{"compound": "ZrSb", "space_group": "Fm-3m, #225", "method": "r2SCAN+rVV10", "bulk modulus [GPa]": 100}
{"compound": "La2MoO6", "space_group": "P-3, #147", "method": "r²SCAN", "bulk modulus [GPa]": 139}